* AlBAs2 (100) in No. 115, t_film = 16.4 Å: PBEsol calculated E_g 0.0 eV
* La6RuSn2 in No. 189: r2SCAN calculated E_g 0.0 eV
* SrPt2GaGe in No. 129: r2SCAN calculated E_g 0.0 eV
* TiNbNi2Zn2, (10-10) film, about 15 Å thick: PBEsol calculated E_g 0.0 eV
* RhCo (110) in No. 99, t_film = 5.5 Å: HSE06 calculated E_g 0.0 eV
* YZnRhGe2 in No. 119: HSE12s calculated E_g 0.0 eV
* KAsF6 (001) in No. 12, t_film = 12.6 Å: r2SCAN calculated E_g 6.6 eV
* In2Ga2SSe3 in No. 6: PBEsol+D3(BJ) calculated E_g 0.5 eV